Sc impurity in Al at 550 °C by our DFT code (LDA) => solute–vacancy exchange barrier 0.808 eV, effective attempt frequency 6.40 THz, solute diffusion activation energy 1.64 eV, log10 of the impurity diffusion coefficient in cm² s⁻¹ -11.57
Pb in Ag at 500 °C and −1.5 GPa by our DFT code (LDA) (remark: positive pressure is hydrostatic tension) => solute–vacancy exchange barrier 0.391 eV, effective attempt frequency 1.74 THz, solute diffusion activation energy 1.66 eV, log10 of the impurity diffusion coefficient in cm² s⁻¹ -12.89
Pb in Cu at 320 °C and −1.5 GPa by VASP (PBE) (remark: positive pressure is hydrostatic tension) => solute–vacancy exchange barrier 0.136 eV, effective attempt frequency 1.67 THz, solute diffusion activation energy 1.37 eV, log10 of the impurity diffusion coefficient in cm² s⁻¹ -13.70
Mg in Al at 205 °C and +0.4 GPa by DFT-PBEsol (remark: positive pressure is hydrostatic tension) => solute–vacancy exchange barrier 0.434 eV, solute relaxation volume (ΔV_rel) 4.80 Å^3, effective attempt frequency 5.43 THz
Ni-doped Al (dilute limit, −0.8 GPa, 520 °C) by VASP (PBE) (remark: positive pressure is hydrostatic tension) => solute–vacancy exchange barrier 0.963 eV, effective attempt frequency 1.04 THz, solute diffusion activation energy 1.66 eV, log10 of the impurity diffusion coefficient in cm² s⁻¹ -12.84
Cd-doped Cu (dilute limit, +0.5 GPa, 500 °C) by our DFT code (LDA) (remark: positive pressure is hydrostatic tension) => solute–vacancy exchange barrier 0.490 eV, solute relaxation volume (ΔV_rel) 8.04 Å^3, solute diffusion activation energy 1.96 eV, log10 of the impurity diffusion coefficient in cm² s⁻¹ -14.69
Bi-doped Ag (dilute limit, −1.5 GPa, 500 °C) by our DFT code (LDA) (remark: positive pressure is hydrostatic tension) => solute–vacancy exchange barrier 0.417 eV, effective attempt frequency 2.00 THz, solute diffusion activation energy 1.61 eV, log10 of the impurity diffusion coefficient in cm² s⁻¹ -12.61
Mg in Cu at 575 °C and +0.4 GPa by VASP (PBE) (remark: positive pressure is hydrostatic tension) => solute–vacancy exchange barrier 0.315 eV, solute relaxation volume (ΔV_rel) 6.16 Å^3, effective attempt frequency 5.78 THz, log10 of the impurity diffusion coefficient in cm² s⁻¹ -12.08
Tl in Ag at 500 °C and −1.5 GPa by our DFT code (LDA) (remark: positive pressure is hydrostatic tension) => solute–vacancy exchange barrier 0.422 eV, solute relaxation volume (ΔV_rel) 7.00 Å^3, solute diffusion activation energy 1.89 eV, log10 of the impurity diffusion coefficient in cm² s⁻¹ -14.19
Sb-doped Rh (dilute limit, −1.5 GPa, 770 °C) by DFT-PBEsol (remark: positive pressure is hydrostatic tension) => solute–vacancy exchange barrier 0.887 eV, effective attempt frequency 2.42 THz
Sb-doped Cu (dilute limit, +0.4 GPa, 345 °C) by DFT-PBEsol (remark: positive pressure is hydrostatic tension) => solute–vacancy exchange barrier 0.454 eV